Computed values

r2SCAN meta-GGA gives PtAu3 [I4/mmm] (element: Pt) an average screening contribution to the Pt 4f7/2 shift of 0.44 eV.